the gas-phase dissociative ionization e⁻ + CuCp2 → CuCp⁺ + Cp + 2 e⁻ was studied in ωB97M-V//ωB97X-D3(BJ) (remark: not checked against measurements), where its thermochemical threshold Eth(0 K) equals 9.39 eV.
the reaction CF₃COF(g) + e⁻ → CF₃CO(g) + F⁻(g) (parent molecule: trifluoroacetyl fluoride) was studied in B2GP-PLYP-D3(BJ)//ωB97X-D3(BJ) (remark: not checked against measurements), where its thermochemical threshold Eth(0 K) equals 1.63 eV.
the gas-phase dissociative electron attachment e⁻ + CF3C≡CH → CF3CC⁻ + H (parent molecule: 3,3,3-trifluoropropyne) was studied in r2SCAN-D4//ωB97X-D3(BJ) (remark: not checked against measurements), where its thermochemical threshold Eth(0 K) equals 1.70 eV.
Within r2SCAN-D4//ωB97X-D3(BJ), the gas-phase dissociative ionization e⁻ + SnF(OH)2 → Sn(OH)2⁺ + F + 2 e⁻ (remark: not checked against measurements) is found to have a thermochemical threshold Eth(0 K) of 12.34 eV.
the gas-phase ion-pair formation e⁻ + nBu → CH3CH2CH2CH⁺ (rearranged) + H⁻ + e⁻ (parent molecule: butyl radical) was studied in r2SCAN-D4//ωB97X-D3(BJ) (remark: not checked against measurements), where its thermochemical threshold Eth(0 K) equals 10.05 eV.
Within B2GP-PLYP-D3(BJ)//ωB97X-D3(BJ), the gas-phase dissociative ionization e⁻ + PdOBr → PdBr⁺ + O + 2 e⁻ (remark: not checked against measurements) is found to have a thermochemical threshold Eth(0 K) of 11.62 eV.
Within r2SCAN-D4//ωB97X-D3(BJ), the gas-phase ion-pair formation e⁻ + InH2(SiMe3) → InH2⁻ + SiMe3⁺ + e⁻ (remark: not checked against measurements) is found to have a thermochemical threshold Eth(0 K) of 7.44 eV.
Within ωB97M-V//ωB97X-D3(BJ), the gas-phase dissociative ionization e⁻ + BMe2(StBu) → BMe(StBu)⁺ + CH3 + 2 e⁻ (remark: not checked against measurements) is found to have a thermochemical threshold Eth(0 K) of 10.13 eV.